When an F atom (bonded to Ti of the surface; F-surface Ti 1.95 Å) of reacted NF3 (split into NO (with O from the slab, with no bond to the surface) and 3 × F (on Ti)) on clean anatase TiO2(101) (surface coverage 0.86 nm⁻²) is calculated with r2SCAN ΔSCF on r2SCAN+rVV10 geometries (remark: not checked against measurements; other products may be lower), the initial-state contribution to the fluorine 1s chemical shift from fluorine bonded to nitrogen in NF3 vapour is -2.13 eV.
We ran r2SCAN ΔSCF on r2SCAN+rVV10 geometries on an F atom (in F5W; bonded to W; F-W 1.89 Å) of the adsorbed product of the step WF6 → WF5* + F* on pristine Rh(111) (surface coverage 1.01 nm⁻²) (remark: not checked against measurements; the product may have lower forms) and found that its F 1s BE shift, initial-state part (adsorbate-free surface WF added, reference: F bonded to W in gas-phase WF6) is -2.33 eV.
When an F atom (bonded to Xe) of intact adsorbed XeF2 on hydroxylated monoclinic ZrO2(-111) surface (4.5 bridging OH/nm²) (surface coverage 0.75 nm⁻²) is calculated with r2SCAN ΔSCF on r2SCAN+rVV10 geometries (remark: not checked against measurements; at best metastable, as a reacted form is lower), the initial-state contribution to the fluorine 1s chemical shift from fluorine bonded to xenon in XeF2 vapour is 0.53 eV.